We ran r²SCAN+rVV10 on the band of the In-O stretch of OH bonded to Ga and In (mixed with the Ga-O stretch of OH bonded to Ga and In; one mode per cell) at the reacting site after the step O-H* + AlMe3 → O-AlMe2* + CH4 on amorphous InGaZnO4 slab bearing 6.9 OH per square nanometer of surface (1.2 nm² cell) (remark: such values missed their lab check in r2SCAN+rVV10; one small patch, and a learned potential made the glass; the product may have lower forms; less sure, as it couples to atoms that were held) and found that its harmonic wavenumber is 464 cm-1 and its harmonic wavenumber with D in place of H is 416 cm-1.
We ran r²SCAN+rVV10 on the band of the Mo-O stretch of O bonded to Cu and Mo (one mode per cell) at the reacting site after the step MoO2Cl2 → MoO2Cl* + Cl* on clean Cu(100) (1.0 nm² cell) (remark: such values missed their lab check in r2SCAN+rVV10; the product may have lower forms) and found that its harmonic wavenumber is 853 cm-1.
When the band of the bend of OH bonded to Si (the highest in wavenumber of 3 such; one mode per cell) at the reacting site before the step O-H* + SiMe3(OMe) → O-SiMe2(OMe)* + CH4 on amorphous SiO2 slab bearing 4.1 OH per square nanometer of surface (1.5 nm² cell) is calculated with PBEsol (remark: such values missed their lab check in r2SCAN+rVV10; one small patch, and a learned potential made the glass), the harmonic wavenumber is 1119 cm-1.
When the band of the bend of GeH bonded to three Ge (2 modes per cell) at the reacting site after the step SiH4(g) → SiH3* + H* (at the two atoms of one dimer (bare Ge and bare Ge)) on Ge (001) (2×1 phase, Cl-capped elsewhere) (2.6 nm² cell) is calculated with r²SCAN+rVV10 (remark: the product may have lower forms), the harmonic wavenumber (intensity-weighted mean) is 547 cm-1 and the harmonic wavenumber with D in place of H is 390 cm-1.
When the band of the Ir-H stretch of IrH bonded to 9 Ir (2 modes per cell) at the reacting site after the step H2 → H* + H* (H2 dissociates at a bond to H) on bare Ir(111) (1.0 nm² cell) is calculated with rev-vdW-DF2 (remark: such values missed their lab check in r2SCAN+rVV10; the product may have lower forms), the harmonic wavenumber (intensity-weighted mean) is 2135 cm-1.
When the band of the rock of CH3 bonded to N (the 3rd highest in wavenumber of 3 such; 6 modes per cell) at the reacting site after the step O-H* + Hf(NMe2)4 → O-Hf(NMe2)3* + HNMe2 on Si0.5Ge0.5(100) in which the dimer Si carries OH and the dimer Ge carries H, alternating sides along the row (1.2 nm² cell) is calculated with rev-vdW-DF2 (remark: one random arrangement of the alloy; the product may have lower forms), the harmonic wavenumber (intensity-weighted mean) is 1052 cm-1.
We ran PBEsol at r²SCAN's lattice on P on N's site next to a vacancy of N in wurtzite GaN in P63mc (charge 0, Cs symmetry, local vibrational mode: the 3rd highest of 3, in a phonon gap) (remark: its lab check passed, but had no case like this) and found that its harmonic wavenumber is 434 cm-1.
We ran RPBE at r²SCAN's lattice on a substitutional B impurity at the Al site next to interstitial N in wurtzite aluminum nitride (charge +3, Cs symmetry, local vibrational mode: the highest of 5, shared by the defect's N and B) (remark: the structure may be metastable in r2SCAN) and found that its harmonic wavenumber is 1328 cm-1.
When Al on La's site next to Si on La's site in hexagonal La2O3 in P-3m1 (charge -1, C1 symmetry, local vibrational mode: the 2nd highest of 7, mainly a stretch of O-Si) is calculated with PBEsol at r²SCAN's lattice (remark: its lab check passed, but had no case like this; the structure may be metastable in r2SCAN), the harmonic wavenumber is 664 cm-1.
When the band of the O-H stretch of hydrogen-bonded OH bonded to two Zr (the higher in wavenumber of 2 such; one mode per cell) at the reacting site after the step O-H* + MoO2Cl2 → O-MoO2Cl* + HCl on hydroxylated m-ZrO2(001) surface at a bridging OH coverage of 7.5 nm⁻² (1.1 nm² cell) is calculated with PBEsol (remark: such values missed their lab check in r2SCAN+rVV10; the product may have lower forms), the harmonic wavenumber is 3150 cm-1.
We ran r²SCAN+rVV10 on the band of the C-H stretch of CH3 bonded to three Ru (the higher in wavenumber of 2 such; one mode per cell) at the reacting site after the step AlMe3 → AlMe2* + Me* on (2×2)-O/Ru(0001), 0.25 ML in hcp hollow sites (1.0 nm² cell) (remark: such values missed their lab check in r2SCAN+rVV10; the product may have lower forms) and found that its harmonic wavenumber is 3006 cm-1, its anharmonic wavenumber (Morse estimate) is 2873 cm-1 and its harmonic wavenumber with D in place of H is 2184 cm-1.
We ran PBEsol on the band of the bend of OH bonded to three Al (the 3rd highest in wavenumber of 4 such; one mode per cell) at the reacting site after the step O-H* + SiMe3(NMe2) → O-SiMe3* + HNMe2 on hydroxylated α-Al2O3(1-102) (4.1 terminal OH/nm², 4.1 bridging OH/nm²) (1.2 nm² cell) (remark: such values missed their lab check in r2SCAN+rVV10; the product may have lower forms) and found that its harmonic wavenumber is 1161 cm-1.